Calculated properties

r²SCAN+rVV10 gives La (0001) [P63/mmc] with a WB2 (0001) [P63/mmc] overlayer a work of separation of 3.52 J m-2, a shortest nearest-neighbor distance across the interface of 2.61 Å and a ΔΦ (film relative to the substrate) of 2.98 eV.
r²SCAN+rVV10 predicts that the GeO2 (110) (rutile type)/Tl (0001) interface (remark: this method failed a lab check: a work of adhesion's change between two substrates) has a work of separation of 0.90 J m-2, an interfacial work of adhesion (bounded above by 2γ of the metal) of 0.90 J m-2 and a contact angle of 23 deg.
DFT-r2SCAN gives the B-on-Ga or B-on-In substitutional defect at the interface of In0.5Ga0.5As on (001) InP (1.43×10¹⁴/cm²) a substitutional impurity energy on the gallium site in the bulk region of In0.5Ga0.5As, referenced to the principal interface site of 0.17 eV.
a dielectric-dependent hybrid + spin-orbit coupling gives the KTaO3/SrZr0.5Ti0.5O3 heterojunction on KTaO3(001) an Ev(first layer) - Ev(second layer) of 0.016 eV, a computed band gap Eg of the first layer of 3.775 eV and a computed band gap Eg of the second layer of 4.554 eV.
HSE06 + spin-orbit coupling predicts that the AlP/InAlP (In fraction 0.1875) heterojunction on GaP(110) has an Ec(second layer) - Ec(first layer) of 0.037 eV, an Ev(first layer) - Ev(second layer) of -0.254 eV, a computed band gap Eg of the first layer of 2.193 eV and a computed band gap Eg of the second layer of 1.975 eV.
DFT-r2SCAN gives the AlN (0001)–OsB2 interface an interfacial energy γ of 2.04 J m-2.
r²SCAN+rVV10 with HSE06 band edges gives Cmcm NiB(010) on P42/mnm GeO2(100) (remark: this method failed a lab check: a barrier's change between two metals on one substrate) a Schottky barrier height for electrons of -0.05 eV and a Schottky barrier height for holes of 3.80 eV.
r²SCAN+rVV10 gives Sn (110) [I41/amd] with a Rh (111) [Fm-3m] overlayer a work of separation of 3.26 J m-2, a shortest nearest-neighbor distance across the interface of 2.55 Å and a ΔΦ (film relative to the substrate) of 0.60 eV.